{"formula": "UNb4N5", "sg": "#194", "xc": "r²SCAN", "remark": "the magnetic order is undecided", "magnetic moment [Bohr magnetons per atom]": 0.2}
{"formula": "Pt4Se3Cl2", "sg": "#164", "xc": "r²SCAN+rVV10", "theoretical density [g/cm^3]": 9.93, "E_compound − E_competing phases [meV per atom]": 37, "E_coh [eV per atom]": 4.34, "Fermi-level density of states [per eV per atom]": 0.13}
{"formula": "LuScNi2Sn", "sg": "Pmmn", "xc": "r²SCAN", "cell volume per atom [Å^3/atom]": 18}
{"formula": "AcAl2Ge2", "sg": "#164", "xc": "r²SCAN", "cell volume per atom [Å^3/atom]": 24}
{"formula": "Bi2O2S", "sg": "Pnma", "xc": "HSE06", "computed E_g [eV]": 1.5}
{"formula": "BaSrI3", "sg": "#9", "xc": "r²SCAN+rVV10", "computed E_g [eV]": 0.5}
{"formula": "LiTlCl2", "sg": "Cmcm", "xc": "HSE06", "computed E_g [eV]": 4.2}
{"formula": "TiTaO4", "sg": "#119", "xc": "r²SCAN", "remark": "the magnetic order is undecided", "maximum magnetic moment on an individual atom [Bohr magnetons]": 0.54, "magnetisation μ_0M [T]": 0.12, "magnitude of the spin polarization at the Fermi level [%]": 75, "energetic preference for ferromagnetism over the lowest-lying alternative ordering [meV per magnetic atom]": 2.4}
{"formula": "Mn2MoO4", "sg": "#12", "xc": "r²SCAN+U", "magnetic moment [Bohr magnetons per atom]": 0.3}
{"formula": "Ni3Fe3Se5S3", "sg": "#8", "xc": "r²SCAN", "magnetic moment [Bohr magnetons per atom]": 0.0}
{"formula": "LaMgGeH", "sg": "P-6m2", "xc": "PBE", "E_form [eV per atom]": -0.6}
{"formula": "Sc2CCl2", "sg": "#166", "xc": "r²SCAN", "magnetic moment [Bohr magnetons per atom]": 0.0}
{"formula": "KH3PO4Cl", "sg": "#186", "xc": "r²SCAN+rVV10", "cell volume per atom [Å^3/atom]": 13}
{"formula": "LiNdO2", "sg": "#123", "xc": "r²SCAN", "theoretical density [g/cm^3]": 6.22, "E_compound − E_competing phases [meV per atom]": 155}
{"formula": "Li2MgSi", "sg": "#186", "xc": "r²SCAN", "magnetic moment [Bohr magnetons per atom]": 0.0}
{"formula": "CaLuRh3Si", "sg": "#166", "xc": "r²SCAN", "computed E_g [eV]": 0.0}